First-principles data

crystal & symmetry & theory & average volume per atom [Å3/atom] \\
\hline
monoclinic C$_{2}$GaHf$_{3}$Ta$_{2}$ & No. 8 & PBEsol & 15.7 \\
hexagonal CsRbSe$_{4}$Y$_{2}$ & No. 187 & SevenNet-0 (machine-learned potential) & 32.4 \\